Q: What does rev-vdW-DF2 give for the band of the O-H stretch of hydrogen-bonded OH bonded to Si (the lower in wavenumber of 2 such; one mode per cell) at the reacting site before the step Sn-O-H* + HfCl4 → Sn-O-HfCl3* + HCl (earlier: SnCl4 binds at O-H and loses Cl as HCl, then H2O replaces the grafted group's Cl with OH, releasing HCl (three times)) on α-cristobalite SiO2(101) with 4.9 single silanols per nm² (1.6 nm² cell) (remark: such values missed their lab check in r2SCAN+rVV10)?
A: The harmonic wavenumber is 3236 cm-1.

Task: estimate the r2SCAN result for germanium at the zirconium position neighboring tantalum at the zirconium position in monoclinic ZrO2 [P21/c, no. 14] (minimum-energy configuration at every charge state) (remark: not checked against measurements).
Answer: relaxation volume of the defect with charge +1, electron chemical potential at the VBM -8.1 Å3, relaxation volume for q = +1, EF at the CBM -7.9 Å3, ∂E^f/∂ε_biax, (001) plane, tensile ε > 0, q = +1, EF = VBM 301 meV/% and strain derivative of the defect formation energy under uniaxial tension along [100], charge state +1, Fermi level at the VBM 88 meV/%

Q: What does HISS give for a vacancy of Al in rhombohedral LaAlO3 [R-3c] (net spin 0 μB at charge -1 and 1 μB at charge -2) (remark: one charge is never the lowest (negative U); one vibration describes it poorly; from an extrapolated curve; such values missed their lab check)?
A: The Huang–Rhys factor in charge state -1, starting from the geometry of charge state -2 is 32 and the Huang–Rhys factor in charge state -2, starting from the geometry of charge state -1 is 130.

Task: estimate the rev-vdW-DF2 result for O2* → 2 O* on CO-precovered Ru(0001) (9.8 CO/nm²) (lateral cell area: 1.02 nm²).
Answer: breaking O–O bond length in the transition state 1.63 Å, absolute value of the transition-state imaginary frequency, frozen slab 463 cm-1, total net Bader charge of the adsorbed species in the TS geometry -0.93 e and zero-point energy correction to the forward activation energy -0.03 eV

Task: estimate the r²SCAN+rVV10 result for the band of the Hf-Cl stretch of Cl bonded to Hf (the higher in wavenumber of 2 such; one mode per cell) at the reacting site after the step HfCl4 → HfCl3* + Cl* on bare InAs(110) (A_cell = 1.6 nm²) (remark: noisy force constants; the product may have lower forms).
Answer: harmonic wavenumber 408 cm-1

Q: What does LAK on r²SCAN geometries give for an H atom (of a hydroxyl; nearest O at 0.987 and 1.75 Å; its O has Zn at 1.99 Å (which has 4 O), Zn at 2.00 Å (4 O), Zn at 2.15 Å (4 O)) at interstitial H (charge +1; as a hydroxyl; nearest metals Zn at 2.3 Å, Zn at 2.5 Å, Zn at 2.5 Å, In at 2.6 Å and Zn at 2.7 Å) in a-InZnO (In:Zn = 1:2) (remark: such values missed their lab check, which had only other elements; a learned potential made the glass)?
A: The C_Q (e²qQ/h) of ²H is 0.224 MHz and the ηQ is 0.04.

Task: estimate the HSE06 result for interstitial H near the interface of SiO2 on Si0.75Ge0.25(110) strained to Si (z = 9.4 Å into Si0.75Ge0.25 from interface 2, at charge +1 1 Ge and 1 Si neighbours, at charge -1 1 Si neighbours) (remark: one site in one model; a metastable level; includes a wider rearrangement of the stack; its depth differs with its charge; this method missed its lab check).
Answer: (0/-1) charge transition level above the VBM of Si0.75Ge0.25 0.31 eV, depth of the (0/-1) level below the Si0.75Ge0.25 conduction band minimum 0.59 eV, trap energy ET − EV for the 0/-1 transition, with respect to the a-SiO2 valence band 4.16 eV and E_CBM(a-SiO2) − ε(0/-1) 3.32 eV

Q: What does r2SCAN give for an O atom (bonded to 3 In and 1 Zn; 3.15 Å from the defect) at an O vacancy with one H 2.6 Å away (charge -1; as H on metal; the missing O was bonded to 2 In and 2 Zn; the metals nearest to the vacant site are Zn at 1.6 Å, In at 1.9 Å, In at 2.1 Å, Zn at 2.5 Å and Zn at 3.5 Å) in amorphous phase of In-Ga-Zn-O with 2:1:1 cation stoichiometry (remark: not checked against measurements; a learned potential made the glass; metals trap two of the electrons, and in HSE06 such forms are almost never as stable as charge +1; without the cell's charged background, about 0.2 eV higher per unit of positive charge; with the core hole its sign may differ)?
A: The initial-state O 1s binding energy relative to the average for oxygen in the defect-free film is 0.41 eV and the initial-state O 1s core-level binding energy shift relative to the same atom in the defect-free structure is 0.31 eV.

Q: What does PBEsol + spin-orbit coupling + Landauer transport give for the symmetric Σ17 (530)[001] tilt boundary in bcc W with Cl atoms at the interface (substitutional solute on the W site, 3.42 atoms nm⁻²) (remark: the same calculation in r2SCAN missed its lab check on pure metals' clean boundaries; the solute changed the boundary's structure; may not be converged)?
A: The added area-specific resistance vs. the undoped boundary is 0.36 fΩ m², the ASR (area-specific resistance) is 1.98 fΩ m², the mean electron reflectance is 60.8 % and the conductance per area from the Landauer formula is 0.3064 ×10¹⁵ S/m².

Q: What does r2SCAN give for β-phase Ga2O3 (C2/m) at a doping level of 3.2×10²¹ cm⁻³ (Bi substituting for 8.33% of the Ga atoms) (periodically repeated neutral dopants, site with 6 O neighbors, r2SCAN lattice constants of the pristine host, no SOC) (remark: not checked against measurements)?
A: The doping-induced valence band edge shift (aligned at the host cores) is -0.045 eV, the unfolded weight at the valence band edge Ev is 80 % and the Bi character of the VBM is 0.4 %.

Task: estimate the harmonic transition-state theory on rev-vdW-DF2 result for cleavage of hydrogen from surface-bound C2H2, with CHC and H both staying adsorbed, on NiAl(100) terminated by aluminum (remark: this method missed its lab check on barriers).
Answer: log10(kf/s⁻¹) at 200 °C -0.4, log10(kf/s⁻¹) at 300 °C 2.0, log10(kf/s⁻¹) at 400 °C 3.7, log10 of the reverse reaction rate per site in s⁻¹ at unit coverages and 300 °C 5.0 and base-10 logarithm of the reactive sticking coefficient at 300 °C 0.0

Task: estimate the HSE06 ΔSCF on r²SCAN+rVV10 geometries result for a surface Hf atom (bonded to 6 O, and to Cl of the adsorbate; 3.2 Å below the adsorbate-free surface's top heavy atom) beside reacted SiMeCl3 (split into CH3Cl2Si (on O) and Cl (on Hf)) on amorphous HfO2 with 6.7 OH groups/nm² (adsorption density 0.84 nm⁻²) (remark: its lab check passed, but had no case like this; one small patch, and a learned potential made the glass; other products may be lower; less sure for a transition metal in a compound).
Answer: ΔBE(Hf 4f7/2) vs. the substrate peak 0.30 eV

Q: What does optB86b-vdW on r²SCAN geometries give for Ge dissolved in ZrB2 [P6/mmm, no. 191] (chemical-potential range limited by precipitation of the pure elements or by vacancies forming spontaneously, without other compounds as competing phases) (remark: not checked against measurements; may not be converged with the cell's size; this route is in doubt)?
A: The equilibrium activation energy for diffusion by the interstitial mechanism, relative to its most stable site (Zr-rich limit) is 11.51 eV and the equilibrium activation energy for diffusion by the interstitial mechanism, relative to its most stable site (B-rich limit) is 10.17 eV.

Q: What does r2SCAN give for iodine in an interstitial position in Ni3Al [Pm-3m, no. 221] (most stable site, I takes a site of Al and pushes that atom out, I next to 12 Ni, one Al atom moved from its own site to a site of Ni, host Ni displaced off the lattice sites) (remark: run without spin, though r2SCAN would give the crystal moments; rough, from a coarse k-mesh)?
A: The defect relaxation volume is 31.6 Å3.

Q: What does HSE06 give for Br on O's site in alpha-quartz GeO2 [P3121] (remark: the carriers may be the host's own; a charge may not be stable; the host's gap may be too narrow; this method missed its lab check)?
A: The ε(+1/+3) − Ev is 0.69 eV and the Ec − ε(+1/+3) is 4.89 eV.

Task: estimate the HSE06+D3(BJ) result for a dangling O bond (O bonded to only one Hf) near the amorphous HfO2/single-layer WS2 interface (distance from interface 1 into the amorphous HfO2: 2.0 Å) (remark: one site in one model; a metastable level; this method missed its lab check).
Answer: 1D configuration coordinate offset ΔQ, charge states 0/-1 4.8 amu^½ Å